First-principles data

Calculations on ytterbium hafnium tantalum germanide (YbHfTa3Ge4) [P21] with r²SCAN yield a magnetic moment of 0.00 μB/atom.
With r²SCAN, we obtain for indium(I) chloride [Fm-3m] a magnetic moment of 0.00 μB/atom.